Computed values

## reaction HfCp2(NH)Cl2* → HfCp2(NH)Cl* + Cl* on Hf/N-terminated HfN(100)
rev-vdW-DF2 results
remark: the saddle has no imaginary mode on a rigid slab
length of the breaking Hf-Cl bond in the transition state: 3.61 angstrom
Bader charge on the adsorbate in the transition state (net): -2.30 e
E$_{ZPE}$(TS) − E$_{ZPE}$(IS): -0.07 eV